First-principles data

Compound & Symmetry & System & Theory & Remark & Electronic DOS in a window of about ±0.4 eV centered on the Fermi energy [states/eV per atom] \\
\hline
C15 ZrMo2 & Fd-3m & neutral Mo-on-Zr antisite, 24-atom cell & AM05 & - & 0.713 \\
NbWMo2S8 & P1 & neutral S vacancy (site 1 of 8), 24-atom cell & DFT-LDA & - & 0.311 \\
Ti₂Mo₂C₃ & R3m & Mo_Ti⁰ (site 2 of 2), calculated in a cell of 28 atoms & LAK & - & 0.417 \\
NbMo₃S₈ & Imm2 & N_S (site 4 of 4), N doping level: 12.5% & GFN1-xTB (tight binding) & doubtful: the average over energy may be far from the value at the Fermi level itself, and can even change the other way & 0.260 \\